Computed values

Fm-3m sodium chloride (100)/I4/mmm bismuth oxyselenide (112) junction, coincidence cell 2 by r²SCAN+rVV10 with HSE06 band edges -> valence band offset of the film with respect to the substrate -2.02 eV, conduction band offset of the film with respect to the substrate 3.72 eV
F-43m boron nitride (110)/Pa-3 SrN2O6(110) junction by r²SCAN+rVV10 with HSE06 band edges -> valence band offset of the film with respect to the substrate 2.70 eV, conduction band offset of the film with respect to the substrate 2.71 eV
F-43m cadmium sulfide (100)/P63/mmc YCuO2(11-20) junction by r²SCAN+rVV10 with HSE06 band edges -> valence band offset of the film with respect to the substrate 0.0343 eV, conduction band offset of the film with respect to the substrate -1.78 eV
Fm-3m NaCl(100) on Pm-3m Mg3NF3(100) by r²SCAN+rVV10 with HSE06 band edges -> valence band offset of the film with respect to the substrate -1.68 eV, conduction band offset of the film with respect to the substrate -0.479 eV
Fm-3m sodium chloride (100)/Ia-3 scandium oxide (110) junction by r²SCAN+rVV10 with HSE06 band edges -> valence band offset of the film with respect to the substrate -0.761 eV, conduction band offset of the film with respect to the substrate 0.239 eV
I41/amd zirconium silicate (100)/P3121 tellurium(10-10) junction by r²SCAN+rVV10 with HSE06 band edges -> valence band offset of the film with respect to the substrate -3.50 eV, conduction band offset of the film with respect to the substrate 2.58 eV
Fm-3m magnesium oxide (100)/F-43m zinc telluride (110) junction by r²SCAN+rVV10 with HSE06 band edges -> valence band offset of the film with respect to the substrate -1.14 eV, conduction band offset of the film with respect to the substrate 3.52 eV
Fm-3m strontium chloride (111)/R-3 calcium hexafluoroplatinate (01-12) junction by r²SCAN+rVV10 with HSE06 band edges -> valence band offset of the film with respect to the substrate 0.917 eV, conduction band offset of the film with respect to the substrate 2.92 eV
P4/nmm tungsten trioxide (001)/Pm-3m strontium manganite (100) junction by r²SCAN+rVV10 with HSE06 band edges -> valence band offset of the film with respect to the substrate -0.572 eV, conduction band offset of the film with respect to the substrate -0.859 eV
P63mc lead iodide (0001) [4H polytype]/P42/mnm titanium dioxide (101) junction by r²SCAN+rVV10 with HSE06 band edges -> valence band offset of the film with respect to the substrate 0.919 eV, conduction band offset of the film with respect to the substrate -0.257 eV
P63mc aluminum nitride (0001)A/Pnma calcium scandate (100) junction, coincidence cell 2 by r²SCAN+rVV10 with HSE06 band edges -> valence band offset of the film with respect to the substrate 0.303 eV, conduction band offset of the film with respect to the substrate 0.751 eV
P4/nmm LaOBr(001) on R3m GeTe(11-20), fit 2 by r²SCAN+rVV10 with HSE06 band edges -> valence band offset of the film with respect to the substrate -3.11 eV, conduction band offset of the film with respect to the substrate 1.21 eV
Fm-3m SrS(100) on F-43m GaSb(110), fit 2 by r²SCAN+rVV10 with HSE06 band edges -> valence band offset of the film with respect to the substrate -2.06 eV, conduction band offset of the film with respect to the substrate 0.741 eV
Fm-3m sodium fluoride (100)/Pnnm calcium bromide (100) junction, coincidence cell 3 by r²SCAN+rVV10 with HSE06 band edges -> valence band offset of the film with respect to the substrate -0.508 eV, conduction band offset of the film with respect to the substrate 2.44 eV
P3221 silica(10-10)/Cmcm sodium tetrafluoroaluminate (010) junction by r²SCAN+rVV10 with HSE06 band edges -> valence band offset of the film with respect to the substrate 1.72 eV, conduction band offset of the film with respect to the substrate 0.295 eV
Pm-3m KHgF3(110)/R-3m RbSmS2(10-14) junction by r²SCAN+rVV10 with HSE06 band edges (remark: 4f levels left out) -> valence band offset of the film with respect to the substrate -1.09 eV, conduction band offset of the film with respect to the substrate -2.01 eV